At the transition-state theory on r²SCAN+rVV10 level, tetraisopropoxohafnium adsorbed on a full inhibitor layer of aniline (bound by aniline + OH* → C6H6N* + H2O; 4.2 per nm²), less one molecule per cell, on non-crystalline HfO₂ with 6.7 surface OH groups per square nanometer (1.19 nm² periodic slab, gas held at 10 Pa) (remark: not checked against measurements; crowded by its periodic images; one patch of a glass that a learned potential made; with estimated vibrations) shows a common logarithm of the fraction of sites occupied by the intact molecule at equilibrium at 250 °C, disregarding reactions of -6.4. At the transition-state theory on rev-vdW-DF2//r²SCAN+rVV10 level, the reaction Rh(acac)3 → Rh(acac)2* + acac* (Rh(acac)3 = tris(acetylacetonato)rhodium) on pristine (100) surface of TiN (1.78 nm² periodic slab, gas held at 10 Pa) (remark: this method missed its lab check on sticking probabilities; a higher saddle may lie on the way) shows a log10(k_rev/s⁻¹) at 250 °C of 10.0.